Calculated properties

MoFe2Al (Fm-3m), (110) surface, 4.1 Å film
functional: DFT-r2SCAN
remark: not the ground state; doubtful: it includes the strain energy of another functional's geometry
surface energy: 2.33 J/m²

RhMnTe (110) (F-43m, no. 216), slab thickness = 4.3 Å
functional: DFT-PBEsol
surface energy: 1.07 J/m²

MoIr3 (P63/mmc), (0001) surface, 8.7 Å film
functional: mBEEF
remark: doubtful: it includes the strain energy of another functional's geometry
surface energy: 2.80 J/m²

ScRbO$_{2}$ (110) (I-42d, no. 122), slab thickness = 10.5 Å
functional: DFT-HSE06
surface energy: 0.99 J/m²

V4Pt (R-3m), (10-11) surface, 7.0 Å film
functional: DFT-r2SCAN
surface energy: 2.94 J/m²

AgLuTe$_{2}$ (100) (P-42$_{1}$m, no. 113), slab thickness = 3.4 Å
functional: r2SCAN+SOC
remark: doubtful: it includes the strain energy of another functional's geometry
surface energy: 0.58 J/m²

Ga$_{2}$Ba$_{3}$Si$_{4}$ (110) (C2/m, no. 12), slab thickness = 7.9 Å
functional: PET-OMat-S (machine-learned potential)
surface energy: 0.54 J/m²

TaMgGe (100) (P4/nmm, no. 129), slab thickness = 11.9 Å
functional: vdW-DF3-opt2
remark: doubtful: it includes the strain energy of another functional's geometry
surface energy: 1.78 J/m²

GaPt$_{3}$Sc$_{4}$ (11-20) (R-3m, no. 166), slab thickness = 9.3 Å
functional: DFT-PBEsol
surface energy: 1.30 J/m²

LaLi$_{2}$NaP$_{2}$ (11-20) (P-3m1, no. 164), slab thickness = 8.6 Å
functional: optB88-vdW
remark: doubtful: it includes the strain energy of another functional's geometry
surface energy: 1.03 J/m²

PdRhIr (10-10) (P-3m1, no. 164), slab thickness = 7.0 Å
functional: DFT (LDA)
remark: doubtful: it includes the strain energy of another functional's geometry
surface energy: 3.02 J/m²

Al$_{3}$Ni (001) (Pnma, no. 62), slab thickness = 12.0 Å
functional: DFT-r2SCAN
surface energy: 1.43 J/m²

PbGeTeO$_{6}$ (11-20) (P312, no. 149), slab thickness = 5.1 Å
functional: SevenNet-0 (machine-learned potential)
surface energy: 0.64 J/m²

ScHfAu4 (C2/m), (010) surface, 7.0 Å film
functional: optB88-vdW
remark: doubtful: it includes the strain energy of another functional's geometry
surface energy: 2.00 J/m²

PtCuSb (110) (F-43m, no. 216), slab thickness = 12.9 Å
functional: DFT-r2SCAN
surface energy: 0.91 J/m²

BaCa2P2 (P-3m1), (10-11) surface, 10.8 Å film
functional: DFT-r2SCAN
surface energy: 0.51 J/m²

Cr$_{2}$V (001) (I4/mmm, no. 139), slab thickness = 8.6 Å
functional: DFT-r2SCAN
remark: doubtful
surface energy: 2.70 J/m²

NiRb$_{2}$As$_{2}$ (100) (Cmcm, no. 63), slab thickness = 6.8 Å
functional: PET-MAD-S 1.6 (machine-learned potential)
surface energy: 0.26 J/m²

Hf$_{5}$N$_{4}$ (10-11) (R-3m, no. 166), slab thickness = 11.0 Å
functional: rev-vdW-DF2
remark: doubtful: it includes the strain energy of another functional's geometry
surface energy: 2.38 J/m²

Hf$_{2}$YN$_{3}$ (11-20) (P-3m1, no. 164), slab thickness = 6.5 Å
functional: DFT-PBEsol
surface energy: 2.79 J/m²

NiFe$_{2}$ (001) (Pnma, no. 62), slab thickness = 11.3 Å
functional: DFT-r2SCAN
surface energy: 2.45 J/m²

ordered In$_{0.2}$Al$_{0.8}$N (100) (I-4, no. 82), slab thickness = 14.2 Å
functional: DFT (LDA)
remark: doubtful: it includes the strain energy of another functional's geometry
surface energy: 3.70 J/m²

VTi$_{3}$C$_{2}$N$_{2}$ (010) (C2/m, no. 12), slab thickness = 7.5 Å
functional: mBEEF
remark: doubtful: it includes the strain energy of another functional's geometry
surface energy: 2.92 J/m²

RuMoHf$_{2}$ (110) (P4/mmm, no. 123), slab thickness = 11.4 Å
functional: DFT-PBEsol
surface energy: 2.54 J/m²